First-principles data

With r2SCAN+rVV10, we obtain for perovskite-phase BaTiO3 with Na occupying 2 of the Ba sites and Ta occupying 2 of the Ti sites in 8 formula units (single SQS, zero stress, space group Cm) (remark: not checked against measurements) a theoretical E_gap of 2.60 eV.

Calculations on Mg-Si co-doped h-BN-like AlN (8.33% Mg, 8.33% Si of cation sites), constrained to be planar (Al40Mg4Si4N48 SQS supercell, one configuration, coherent with wurtzite (0001) at +3% biaxial strain) with HSE06 on r2SCAN+rVV10 geometries (remark: this method missed its lab check) yield a theoretical E_gap (counting any defect levels) of 4.47 eV.

With HSE06 on r2SCAN+rVV10 geometries, we obtain for a parallel bilayer of H-WTe2 on SnS2 in AbC BcB stacking (stacking listed bottom to top, anions in uppercase, layers strained to a common in-plane lattice constant) (remark: not checked against measurements) a theoretical E_gap of 0.30 eV.

Calculations on rock salt AlN with Be on 12.5% of the cation sites and Sn on 12.5% of the cation sites (stress-free, one quasi-random Al36Be6Sn6N48 cell) with DFT-PBEsol (remark: the same calculation in HSE06 missed its lab check) yield a theoretical E_gap (counting any defect levels) of 3.04 eV.

Calculations on the polar Pca2₁ phase of ZrO2 with 6.25 cat.% La and 6.25 cat.% Ta (epitaxial constraint: polar phase (001), biaxial strain -2%, orientation of lowest energy for this phase, 1 SQS, Zr28La2Ta2O64) with HSE06 on r2SCAN+rVV10 geometries (remark: not checked against measurements) yield a theoretical E_gap (counting any defect levels) of 5.20 eV.

Calculations on Zn-Hf co-doped h-BN-like AlN (8.33% Zn, 8.33% Hf of cation sites), constrained to be planar (Al40Zn4Hf4N48 SQS supercell, one configuration, coherent with wurtzite (0001) at +1% biaxial strain) with HSE06 on r2SCAN+rVV10 geometries (remark: this method missed its lab check) yield a theoretical E_gap (counting any defect levels) of 3.29 eV.

With HSE06 on r2SCAN+rVV10 geometries, we obtain for non-polar orthorhombic HfO2 (space group Pbcn) doped with 6.25 cat.% Sn (epitaxial constraint: polar phase (001), biaxial strain -2%, orientation of lowest energy for this phase, 1 SQS, Hf30Sn2O64) (remark: not checked against measurements) a theoretical E_gap (counting any defect levels) of 6.19 eV.

Calculations on rocksalt-structured Zn0.67Mg0.33O with substitutional Sr at a cation fraction of 4.17% (no applied stress, one SQS realization with cell contents Zn30Mg16Sr2O48) with DFT (r2SCAN) (remark: the same calculation in HSE06 missed its lab check) yield a theoretical E_gap (counting any defect levels) of 2.31 eV.

Calculations on anion-doped polar o-ZrO2 with 3.12% of the anion sites occupied by N and 1.56% of the O sites vacant as charge compensation ((001) film at +2% biaxial strain, Zr32O61N2 cell, lowest unconstrained path found for polarization reversal in 32 formula units) with HSE06 on r2SCAN+rVV10 geometries yield a theoretical E_gap (at the transition state) of 4.61 eV.

With DFT (LDA), we obtain for a (110)-stacked superlattice of perovskite-structured SrTiO3 and CaTiO3 (2 cation layers alternating with 2, no applied stress, P-1 space group) (remark: not checked against measurements) a theoretical E_gap of 2.28 eV.

Calculations on the polar Pca2₁ phase of HfO2 with 3.12 cat.% Ba and 3.12 cat.% Mo (no applied stress, one SQS realization with cell contents Hf30BaMoO64) with HSE06 on r2SCAN+rVV10 geometries (remark: not checked against measurements) yield a theoretical E_gap (counting any defect levels) of 2.76 eV.

Calculations on the polar Pca2₁ phase of HfO2 with 12.5 cat.% Ti ((111) epitaxial film, biaxial strain of +2%, alloy modelled by one Hf28Ti4O64 SQS, spatially uniform switching via a tetragonal structure) with HSE06 on r2SCAN+rVV10 geometries (remark: the tetragonal structure is distorted) yield a theoretical E_gap (at the transition state) of 4.69 eV.

Calculations on P21/c ZrO2 co-doped with 3.12% Y on the cation sublattice and 1.56% Cl on the anion sublattice (no applied stress, one SQS realization with cell contents Zr31YO63Cl) with DFT (r2SCAN) (remark: not checked against measurements) yield a theoretical E_gap (counting any defect levels) of 4.14 eV.

Calculations on a 4-layer GaS slab stacked AbbA BccB AbbA BaaB from bottom to top (stacking notation starts at the bottom, capitals mark anions) with HSE06 on r2SCAN+rVV10 geometries (remark: not checked against measurements) yield a theoretical E_gap of 2.56 eV.

With HSE06 on r2SCAN+rVV10 geometries, we obtain for Sr-substituted polar orthorhombic HfO2 with Sr on 3.12% of cation sites, having compensating vacancies on 1.56% and uncompensated vacancies on 1.56% of its O sites (stress-free, single Hf31SrO62 special quasirandom structure, collective polarization reversal through the nonpolar tetragonal intermediate) (remark: the tetragonal structure is distorted) a theoretical E_gap (at the transition state) of 2.57 eV.

Calculations on Sr-Hf co-doped h-BN-like AlN (8.33% Sr, 8.33% Hf of cation sites), constrained to be planar (no applied stress, one SQS realization with cell contents Al40Sr4Hf4N48) with HSE06 on r2SCAN+rVV10 geometries (remark: this method missed its lab check) yield a theoretical E_gap (counting any defect levels) of 3.35 eV.

With hybrid DFT (HSE06), we obtain for monoclinic (P21/c) ZrO2 with Ba on 3.12% of the cation sites and W on 3.12% of the cation sites (stress-free, one quasi-random Zr30BaWO64 cell) (remark: not checked against measurements) a theoretical E_gap (counting any defect levels) of 3.78 eV.

With HSE06 on r2SCAN+rVV10 geometries, we obtain for Y-doped wurtzite ZnO with Y on 8.33% of cation sites and charge-compensating vacancies on 4.17% of cation sites (σ = 0, Zn42Y4O48 SQS (one configuration), homogeneous P reversal, wurtzite → h-BN-like → inverted wurtzite) a theoretical E_gap (at the transition state) of 2.68 eV.

With HSE06 on r2SCAN+rVV10 geometries, we obtain for Si-doped m-Hf0.5Zr0.5O2 (space group P21/c), 6.25 cat.% Si, with uncompensated O vacancies at 1.56% of O sites (no applied stress, one SQS realization with cell contents Hf15Zr15Si2O63) (remark: not checked against measurements) a theoretical E_gap (counting any defect levels) of 3.69 eV.

Calculations on Sr-substituted polar orthorhombic ZrO2 with Sr on 3.12% of cation sites, having compensating vacancies on 1.56% and uncompensated vacancies on 1.56% of its O sites (no applied stress, one SQS realization with cell contents Zr31SrO62) with DFT (r2SCAN) (remark: not checked against measurements) yield a theoretical E_gap (counting any defect levels) of 1.70 eV.

With HSE06 on r2SCAN+rVV10 geometries, we obtain for Al-substituted m-phase Hf0.25Zr0.75O2 (P21/c) with an Al cation fraction of 6.25% and a compensating O-vacancy fraction of 1.56% (no applied stress, one SQS realization with cell contents Zr23Hf7Al2O63) (remark: not checked against measurements) a theoretical E_gap (counting any defect levels) of 5.27 eV.

Calculations on t-phase HfO2 (P42/nmc) with 6.25% Li (cation-site basis) and 4.69% compensating O vacancies (O-site basis) (no applied stress, one SQS realization with cell contents Hf30Li2O61) with HSE06 on r2SCAN+rVV10 geometries (remark: not checked against measurements; the tetragonal cell is distorted, and is tetragonal only on average) yield a theoretical E_gap (counting any defect levels) of 5.86 eV.

Calculations on wurtzite AlN with Ca on 8.33% of the cation sites and Hf on 8.33% of the cation sites ((0001) film at -1% biaxial strain, one quasi-random Al40Ca4Hf4N48 cell, lowest unconstrained path found for polarization reversal in 48 formula units) with HSE06 on r2SCAN+rVV10 geometries yield a theoretical E_gap (at the transition state) of 4.01 eV.

With HSE06 on r2SCAN+rVV10 geometries, we obtain for the polar Pca2₁ phase of Hf0.5Zr0.5O2 with 3.12 cat.% Y and 3.12 cat.% P (stress-free, single Hf15Zr15YPO64 special quasirandom structure, collective polarization reversal through the nonpolar tetragonal intermediate) a theoretical E_gap (at the transition state) of 5.41 eV.

With DFT (r2SCAN), we obtain for HfO2 (polar orthorhombic Pca2₁) doped with Sr on 6.25% of the cation sublattice and charge-balanced by vacancies on 3.12% of O sites ((111)-oriented film at -2% biaxial strain, single Hf30Sr2O62 special quasirandom structure) (remark: not checked against measurements) a theoretical E_gap (counting any defect levels) of 4.35 eV.